With r2SCAN, we obtain for ScAu2Zn (No. 225) a net spin moment of 0.00 μB/atom. With r2SCAN, we obtain for ScOsO4 (No. 13) a net spin moment of 0.00 μB/atom. With r2SCAN, we obtain for AgTiVO5 (No. 31) a cell volume per atom of 12.6 Å³ per atom. Calculations on Ca2Mn2As2PH (No. 63) with r2SCAN yield a ΔH_f of -0.87 eV per atom. With r2SCAN+rVV10, we obtain for MgGe2Se5 (C2) a volumetric mass density of 4.74 g/cm3, an energy above the convex hull of competing phases of 30 meV per atom and a cohesion energy of 3.50 eV per atom. Calculations on HgCd4Te5 (R3m) with a photovoltaic cell's simulation (drift-diffusion, with HSE06's gap and AMSET on r2SCAN's bands) yield a η_PV (520 nm laser illumination) of 17.5 %, a fill factor under 520 nm laser illumination of 75 %, an I_sc per watt of incident laser power at 520 nm of 413 mA/W and a PV cell open circuit voltage under laser light (λ = 520 nm) of 0.56 V. With r2SCAN, we obtain for Zr3MoN6 (C2/m) a volumetric mass density of 5.69 g/cm3, a cohesion energy of 6.23 eV per atom and a total density of states (TDOS) at E_F of 0.035 per eV per atom. With r2SCAN, we obtain for YMn4C3 (No. 123) a ΔH_f of -0.03 eV per atom. Calculations on Li36Ni9Ge2O31 (No. 5) (species: CO2 H2O) with r2SCAN+U yield an energy liberated on incorporation of CO2 of 2.31 eV per molecule, a first-step CO2 uptake by mass of 15.5 %, an energy liberated on incorporation of H2O of 1.42 eV per molecule and a first-step H2O uptake by mass of 6.3 %. With r2SCAN+rVV10, we obtain for ThSn2O4 (No. 139) a volumetric mass density of 7.74 g/cm3 and a cohesion energy of 6.11 eV per atom. With r2SCAN+U, we obtain for CaMn(PO4)2 (No. 12) a calculated direct gap E_g^dir of 1.94 eV. Calculations on Ti3MnFe2N (Fd-3m) with PBEsol yield a ΔH_f of -0.81 eV per atom. With r2SCAN, we obtain for ScTa3N6 (No. 182) a ΔH_f of -1.04 eV per atom. With r2SCAN+rVV10, we obtain for Co2TeO6 (P-31m) a modulus of elasticity in shear of 54 GPa and a Young's modulus of 132 GPa. With PBEsol+DMFT at 600 K with a fixed double counting, paramagnetic, we obtain for Li2Sc4HfV2N8 (No. 156) (double counting: fixed, bands: pbesol, kelvin: 600) a PM-state E_gap (DMFT) of 0.0 eV, a correlation-induced mass enhancement calculated with DMFT of 1.96, a γ per formula unit (DMFT) of 23.7 mJ/(mol K²), a largest long-lived local moment along one axis in paramagnetic DMFT of 0.88 μB and a highest DMFT-calculated instantaneous local moment along the quantization axis of 1.92 μB. With r2SCAN, we obtain for the (102) surface of Mn3IrAl (P212121) a workfunction of 3.94 eV. Calculations on Mn2Rh2H (No. 64) with r2SCAN yield a maximum magnetic moment on an individual atom of 3.72 μB, a magnetic polarization J of 1.78 T, a magnitude of the spin polarisation of the Fermi-level density of states of 59 % and an energetic preference for ferromagnetism over the lowest-lying alternative ordering of 14 meV per magnetic atom. Calculations on SrCuF6 (P-1) with r2SCAN yield a cell volume per atom of 12.1 Å³ per atom. With r2SCAN+U, we obtain for CrRe2O2F7 (C2/c) a ΔH_f of -2.34 eV per atom. Calculations on NaHf2BO6 (No. 14) with r2SCAN yield a calculated direct gap E_g^dir of 4.79 eV. Calculations on AgAl3As2Se2 (P-4m2) with r2SCAN yield an incompressibility of 66 GPa. With r2SCAN, we obtain for PtO(OH)2 (P212121) an incompressibility of 87 GPa. With r2SCAN+rVV10, we obtain for Tl4SnS3 (No. 14) an incompressibility of 25 GPa. With r2SCAN+U, we obtain for Au2ZrTiO5 (No. 8) a volumetric mass density of 8.03 g/cm3 and an energy above the convex hull of competing phases of 132 meV per atom.